{"formula": "Zr diffusion along the Σ13 (320)[001] symmetric tilt grain boundary in fcc Cu", "xc": "DFT (PBEsol)", "remark": "the same calculation in r2SCAN missed its lab check", "ΔE_seg (reference: most stable solute site in bulk Cu, negative = segregation favored) [eV]": -1.28}